TiPtTe4 (P2/m)
functional: r2SCAN+D3(BJ)
volume: 26.8 Å³ per atom

tetragonal ZrNi2As2 (#139)
functional: r²SCAN
volume: 15.0 Å³ per atom

orthorhombic Ti2Co3NiSi4 (#21)
functional: GGA-PBEsol
lowest optical phonon at the zone centre (negative if imaginary): 105.6 cm⁻¹

trigonal ZrPd2O6 (#162)
functional: MACE-MPA-0+D3(BJ) (machine-learned potential)
volume: 11.6 Å³ per atom

monoclinic Mg2SnCdS4 (#12)
functional: PET-MAD-S 1.6 (machine-learned potential)
energy of formation: -1.10 eV per atom

ZnGa2S4 (P-3m1), at 2 GPa
functional: r2SCAN+D3(BJ)
volume: 19.3 Å³ per atom

Ti5Ir (P4/mmm)
functional: PET-OMAD-S (machine-learned potential)
remark: without LO-TO splitting
top optical phonon: 289 cm⁻¹

Zn2CdTe3 (Cmc21)
functional: MACE-MPA-0+D3(BJ) (machine-learned potential)
remark: without LO-TO splitting
top optical phonon: 182 cm⁻¹

Ir3Ag2Cu2 (I4mm)
functional: r²SCAN
volume: 14.4 Å³ per atom

orthorhombic TaWV2S8 (#25), antiferromagnetic order between adjacent (010) planes
functional: r2SCAN+D3(BJ)
density of states within about 0.4 eV of the Fermi level: 0.280 states/eV per atom
spin polarisation near the Fermi level: -5.46 %
largest spin moment on one atom: 1.319 μB
energy relative to the ferromagnetic start: 4.39 meV per V atom

NpAlGa (P6/mmm), +2.4% biaxial strain in the (0001) plane
functional: HISS
remark: doubtful: the cells may be in different spin or electronic states, so their differences needn't come from the stated change
net moment: 1.44 μB per atom

monoclinic Ag2C2N2SeS (#6)
functional: PET-MAD-S 1.6 (machine-learned potential)
energy of formation: 0.23 eV per atom

triclinic UNi2P2O10 (#2)
functional: PET-OMat-S (machine-learned potential)
remark: without LO-TO splitting
top optical phonon: 1054 cm⁻¹

orthorhombic Mg2Zn3S5 (#44)
functional: SevenNet-0+D3(BJ) (machine-learned potential)
volume: 20.6 Å³ per atom

monoclinic Ta2PdS6 (#12), (100)-plane biaxial strain: +1%
functional: vdW-DF-C09
density of states within about 0.2 eV of the Fermi level: 0.127 states/eV per atom

monoclinic RePt3S8 (#12)
functional: r2SCAN+rVV10
energy of formation: -0.43 eV per atom

tetragonal Ti3Fe4 (#139), fixed Mn3Fe4 cell
functional: GGA-PBEsol
net moment: 0.64 μB per atom

CsCuSe (P63/mmc)
functional: GGA-PBEsol
hole mass (harmonic mean over directions): 0.146 m_e
shear modulus (Hill average): 22.62 GPa
Young's modulus (Hill average): 56.91 GPa
elastic constant C11: 87.05 GPa
elastic constant C12: 34.01 GPa

trigonal NaLiSc2S4 (#156), (0001)-plane biaxial strain: -3%
functional: r²SCAN
volume: 18.4 Å³ per atom

hexagonal LaGa2 (#191)
functional: HSE
density of states within about 0.2 eV of the Fermi level: 0.397 states/eV per atom
mean Fermi velocity: 6.262 10⁵ m/s

rhombohedral KRhF6 (#148), biaxially strained by +2% in the (10-10) plane, cell otherwise fixed
functional: r²SCAN
net moment: 0.25 μB per atom

trigonal Cd3Hg2ZnTe6 (#156), (0001)-plane biaxial strain: +1.6%
functional: GGA-PBEsol
volume: 33.7 Å³ per atom

La3Y2LuO9 (P3m1), -0.75% biaxial strain in the (10-10) plane
functional: r²SCAN
remark: doubtful
mean electron mass: 2.12 electron masses

hexagonal KCdCO3F (#187), at a pressure of 3 GPa
functional: r²SCAN
mean electron mass: 0.44 electron masses

orthorhombic In3BP3As (#38)
functional: GFN1-xTB (tight binding)
remark: without LO-TO splitting
top optical phonon: 515 cm⁻¹

Na2La2SbCl5 (I4/mmm)
functional: r2SCAN+rVV10
remark: doubtful: it includes the strain energy of another functional's geometry
energy of formation: -2.01 eV per atom

trigonal NiSn4 (#152)
functional: r²SCAN
energy of formation: 0.03 eV per atom

Nb3Pd4Si4 (Immm)
functional: HSE
energy of formation: -0.69 eV per atom

tetragonal Ca2Ni2O5 (#123), (110)-plane biaxial strain: +2.4%
functional: r²SCAN
volume: 11.4 Å³ per atom

cubic PoSe3 (#229), biaxially strained by +2.25% in the (001) plane, cell otherwise fixed
functional: MS0
density of states within about 0.2 eV of the Fermi level: 0.590 states/eV per atom
mean Fermi velocity: 12.28 10⁵ m/s
mean in-plane stress, positive in tension: 3.176 GPa

Pb4H6Cl10Si4 (P-1), at 3 GPa
functional: GLLB-SC
remark: doubtful
hole mass (harmonic mean over directions): 0.855 m_e

trigonal HfNbCGe (#164), (11-20)-plane biaxial strain: +1.2%
functional: PET-OMat-S (machine-learned potential)
volume: 15.5 Å³ per atom